Within DFT (r2SCAN), Mo₂RuB₂ in Pnnm is found to have a permittivity at 633 nm (ε1) of -4.3 and a permittivity at 633 nm (ε2) of 34.